α-cristobalite SiO2(101) with 4.9 single silanols per nm², band of the scissor of SiH2 bonded to N and O (one mode per cell) at the reacting site after the step O-SiMe3* + SiH2(NEt2)2 → O-SiH2(NEt2)* + SiMe3(NEt2) (earlier: SiMe3(NMe2) binds at O-H and loses NMe2 as HNMe2), 1.6 nm² cell | PBEsol (remark: not checked against measurements; the product may have lower forms) | infrared intensity per cell for polarization perpendicular to the surface: 25 km/mol
amine-functionalized monoclinic HfO₂(001) (3.8 bridging NH₂ per nm², 3.8 bridging OH per nm²), band of the antisymmetric N-H stretch of NH2 bonded to two Hf (2 modes per cell) at the reacting site before the step N-H* + MoO2Cl2 → N-MoO2Cl* + HCl, 1.1 nm² cell | rev-vdW-DF2 (remark: not checked against measurements) | infrared intensity per cell for polarization perpendicular to the surface: 2.4 km/mol
amorphous Si₃N₄ with surface NH₂ (4.3 nm⁻²) and NH (4.3 nm⁻²), band of the Si-N stretch of NH2 bonded to Si (mixed with the motion of the slab's own bonds; 6 modes per cell), 1.2 nm² cell | rev-vdW-DF2 (remark: not checked against measurements; one small patch, and a learned potential made the glass) | infrared intensity per cell for polarization perpendicular to the surface: 130 km/mol
bare Ru(0001), band of the antisymmetric Ru-N stretch of NH bonded to three Ru (2 modes per cell) at the reacting site after the step NH2* → NH* + H* (earlier: NH2 is adsorbed alone), 1.0 nm² cell | rev-vdW-DF2 (remark: not checked against measurements; the product may have lower forms) | infrared intensity per cell for polarization perpendicular to the surface: 0.0 km/mol
bare silicon (001) surface with a 2×1 reconstruction, band of the bend of SiH bonded to Ge and two Si (2 modes per cell) at the reacting site after the step SiH3CH3(g) → SiH2CH3* + H* (at the two atoms of one dimer (bare Si and bare Ge)), 2.4 nm² cell | rev-vdW-DF2 (remark: not checked against measurements; the product may have lower forms) | infrared intensity per cell for polarization perpendicular to the surface: 0.4 km/mol
amorphous InGaZnO4 with 6.9 OH per nm², band of the symmetric C-H stretch of CH3 bonded to Si (2 modes per cell) at the reacting site before the step O-H* + O-SiMe2(NMe2)* → (O)2SiMe2* + HNMe2 (earlier: SiMe2(NMe2)2 binds at O-H and loses NMe2 as HNMe2), 1.2 nm² cell | r²SCAN+rVV10 (remark: not checked against measurements; one small patch, and a learned potential made the glass) | infrared intensity per cell for polarization perpendicular to the surface: 2.4 km/mol
(0001)-oriented α-Al₂O₃ with a hydroxylated surface (15.3 bridging OH sites/nm²), band of the skeletal bend at C bonded to O and Ru (mixed with the skeletal bend at Ru bonded to six C and O; the highest in wavenumber of 3 such; one mode per cell) at the reacting site after the step Ru(dmbd)(CO)3 → Ru(dmbd)(CO)2* + CO (dmbd = 2,3-dimethylbutadiene), 1.4 nm² cell | r²SCAN+rVV10 (remark: not checked against measurements; the product may have lower forms) | infrared intensity per cell for polarization perpendicular to the surface: 5.9 km/mol